Computed values

When a neutral W monovacancy (V(W)) in monoclinic TaW2Si6 (tantalum tungsten silicide) (#12) (27-atom simulation cell) is calculated with rev-vdW-DF2, the electronic DOS in a window of about ±0.4 eV centered on the Fermi energy is 0.260 states/eV per atom. When tetragonal intermetallic Pd5Pt3 (#139) is calculated with PBEsol, the electronic DOS in a window of about ±0.4 eV centered on the Fermi energy is 1.562 states/eV per atom.